Calculations on CaIrO3-type magnesium metagermanate (+1% (010) biaxial strain) with rigid-ion Morse (force field) yield an energy relative to the unstrained cell of 2.868 meV/atom and a mean in-plane stress, positive in tension of 4.806 GPa. Calculations on aluminum antimonide (-3.6% (001) biaxial strain) with PET-MAD-S 1.6 (machine-learned potential) yield an energy relative to the unstrained cell of 18.79 meV/atom and a mean in-plane stress, positive in tension of -2.978 GPa. With PET-MAD-S 1.6 (machine-learned potential), we obtain for BaAsF [Cmcm] (+2% equibiaxial strain in (001), other strain components zero) an energy relative to the unstrained cell of 6.263 meV/atom and a mean in-plane stress, positive in tension of 1.962 GPa. With optB86b-vdW, we obtain for Ni₄Sn₅Ge₃ [P-43m] (under uniaxial strain of +2.4% in the [001] direction) an energy relative to the unstrained cell of 4.149 meV/atom and a uniaxial stress, positive in tension of 2.983 GPa. With r2SCAN+D4, we obtain for CuInSiS4 [I-4] (-1% biaxial strain in the (001) plane) an energy relative to the unstrained cell of 0.591 meV/atom and a mean in-plane stress, positive in tension of -0.448 GPa. Calculations on palladium diphosphide [C2/c] (under uniaxial strain of -0.8% in the [001] direction) with PBEsol yield an energy relative to the unstrained cell of 1.002 meV/atom and a uniaxial stress, positive in tension of -2.422 GPa. Calculations on InGa4P3Sb2 [R3m] (+3% biaxial strain in the (0001) plane) with r2SCAN+D3(BJ)-ATM yield an energy relative to the unstrained cell of 19.30 meV/atom and a mean in-plane stress, positive in tension of 4.009 GPa. With optPBE-vdW, we obtain for Cu₂TeBr₆ [R-3] (under uniaxial strain of -2.4% in the [1-100] direction) an energy relative to the unstrained cell of 1.663 meV/atom and a uniaxial stress, positive in tension of -0.721 GPa. With AM05+U, we obtain for O3-NaCoO2 [R-3m] (+1% biaxial strain in the (0001) plane) an energy relative to the unstrained cell of 1.967 meV/atom and a mean in-plane stress, positive in tension of 3.642 GPa. Calculations on BeZn₃Te₄ [I-42m] (+2% equibiaxial strain in (001), other strain components zero) with OFR2 yield an energy relative to the unstrained cell of 7.044 meV/atom and a mean in-plane stress, positive in tension of 2.147 GPa. With PBEsol, we obtain for beta-HgS [F-43m] (+3.6% shear strain between [110] and [001]) an energy relative to the unstrained cell of 2.484 meV/atom and a shear stress of 0.875 GPa. With r2SCAN+D3(BJ)-ATM+SOC, we obtain for silver tetrachloroaurate [C2/c] (-2% (001) biaxial strain) an energy relative to the unstrained cell of 1.106 meV/atom and a mean in-plane stress, positive in tension of -0.385 GPa. With r2SCAN+SOC, we obtain for stannite Cu₂HgGeS₄ (+1% equibiaxial strain in (110), other strain components zero) an energy relative to the unstrained cell of 2.147 meV/atom and a mean in-plane stress, positive in tension of 1.698 GPa. Calculations on Sn₃Ge₈Pb [P3m1] (-2.25% equibiaxial strain in (11-20), other strain components zero) with r2SCAN yield an energy relative to the unstrained cell of 12.98 meV/atom and a mean in-plane stress, positive in tension of -3.563 GPa. Calculations on boron monoselenide [R-3m] (+0.8% (0001) biaxial strain) with r2SCAN+D3(BJ) yield an energy relative to the unstrained cell of 1.838 meV/atom and a mean in-plane stress, positive in tension of 2.315 GPa. With r2SCAN, we obtain for HgInPTe [R3m] (+3% biaxial strain in the (10-10) plane, other dimensions held) an energy relative to the unstrained cell of 19.71 meV/atom and a mean in-plane stress, positive in tension of 3.255 GPa.